Computed values

VMoSi (vanadium molybdenum silicide) (P-62m, hexagonal), (10-10) slab, 11.5 Å slab; DFT (r2SCAN); near-Fermi-level density of states (DOS, window half-width ≈ 0.2 eV) 0.689 states/eV per atom
Ti3Ru2 (P4/mmm); DFT (PBEsol); near-Fermi-level density of states (DOS, window half-width ≈ 0.2 eV) 0.614 states/eV per atom
LaCu2P2 (I4/mmm); DFT (PBEsol); near-Fermi-level density of states (DOS, window half-width ≈ 0.2 eV) 0.328 states/eV per atom
LaY4P5 (lanthanum yttrium phosphide) (Immm, orthorhombic); r2SCAN-L; near-Fermi-level density of states (DOS, window half-width ≈ 0.2 eV) 0.067 states/eV per atom
Ca3AuSn3Ge2 (calcium gold tin germanide) (P-62m, hexagonal), (10-10) slab, 19.6 Å slab; rev-vdW-DF2; near-Fermi-level density of states (DOS, window half-width ≈ 0.2 eV) 0.377 states/eV per atom
intermetallic VRh2Ga(100) surface (I4/mmm, tetragonal), 5.9 Å slab; SOGGA; near-Fermi-level density of states (DOS, window half-width ≈ 0.2 eV) 1.129 states/eV per atom; spin polarization near the Fermi level 35.15 %; largest local spin magnetic moment μ_spin 1.649 Bohr magnetons
intermetallic Rh2Pd3, (0001) film, ~11 Å thick ({111} of the parent cubic lattice); HISS; near-Fermi-level density of states (DOS, window half-width ≈ 0.2 eV) 1.002 states/eV per atom
MnAgAl2 (P4/mmm), (110) surface, 7.9 Å film; MS-B86bl; near-Fermi-level density of states (DOS, window half-width ≈ 0.2 eV) 0.386 states/eV per atom; largest local spin magnetic moment μ_spin 3.626 Bohr magnetons
intermetallic NbPd, (101) film, film thickness ~9 Å, {111}-oriented with respect to the parent cubic axes, Ta in place of the outermost Nb; SCAN+rVV10; near-Fermi-level density of states (DOS, window half-width ≈ 0.2 eV) 0.868 states/eV per atom
Ag7Cu3 (Amm2); DFT (r2SCAN); near-Fermi-level density of states (DOS, window half-width ≈ 0.2 eV) 0.258 states/eV per atom
intermetallic TaNi5 (C2/m, monoclinic); DFT (PBEsol); near-Fermi-level density of states (DOS, window half-width ≈ 0.2 eV) 0.802 states/eV per atom; Hill-averaged shear modulus GH 96.09 GPa; polycrystalline Young's modulus (Hill) 254.2 GPa; isotropic Poisson ratio (VRH) 0.323; aggregate compressional wave velocity VP 5.645 km/s; speed of sound (shear waves, polycrystal) 2.888 km/s
intermetallic SrNiGa3 (I4mm, tetragonal); hybrid DFT (HSE06); near-Fermi-level density of states (DOS, window half-width ≈ 0.2 eV) 0.387 states/eV per atom